{"formula": "MgCu2", "sg": "Fd-3m", "lab value": "a = 7.08 Å (C15)", "xc": "rVV10", "lattice constant a [Å]": 7.073}